Simulation summary

α-cristobalite SiO2(101) surface with 4.9 single silanol groups/nm², reaction Sn-O-H* + TiCl4 → Sn-O-TiCl3* + HCl (next cycle's ligand exchange; following O-H* + SnCl4 → O-SnCl3* + HCl and then O-SnCl3* + H2O → O-SnCl2(OH)* + HCl and then O-SnCl2(OH)* + H2O → O-SnCl(OH)2* + HCl and then O-SnCl(OH)2* + H2O → O-Sn(OH)3* + HCl; the grafted Sn is bonded to one O and one OH of the surface), 1.63 nm² surface cell | transition-state theory on HSE06-D3(BJ)//r2SCAN+rVV10 (remark: r2SCAN+rVV10 missed its lab check on barriers; a lower path may exist; the products lie above the transition state; the starting surface has a lower form) | log10 of the number of barrier crossings per second per free site from the gas at 1 Torr and 400 °C: 4.5 | log10 of the rate constant (s⁻¹) for reaction from the adsorbed state at 100 °C: 6.2 | log10 of the rate constant (s⁻¹) for reaction from the adsorbed state at 200 °C: 7.7 | log10 of the rate constant (s⁻¹) for reaction from the adsorbed state at 300 °C: 8.6 | log10 of the rate constant (s⁻¹) for reaction from the adsorbed state at 400 °C: 9.2